Computed values

Within r2SCAN meta-GGA, CdAl2Se4 (Fd-3m) is found to have a net spin moment of 0.00 μ_B/atom.
SrNb<sub>3</sub>Sn<sub>5</sub> (P6/mmm, no. 191) was studied in r2SCAN meta-GGA, where its E<sub>form</sub> equals -0.23 eV per atom.
Within r²SCANh, SrHgSeS (Cm) is found to have a mean atomic volume of 31.0 Å³ per atom.
Within the Bethe-Salpeter equation (on r²SCAN's bands), Hg(NH2)Cl (Pmma) is found to have an energy of the lowest singlet exciton relative to the lowest triplet of 116.9 meV and a Bethe-Salpeter binding energy E<sub>b</sub> of the first singlet exciton of 0.483 eV.